DFT results

AlTlLi2S4 (I-42m) by r²SCAN+rVV10 -> mass per unit volume 3.66 g/cc, ΔE vs. competing phases 2 meV per atom, cohesive energy Ec 3.81 eV per atom
AlAuGeTe3 (R3m) by HSE06 hybrid DFT -> theoretical VBM–CBM gap 0.31 eV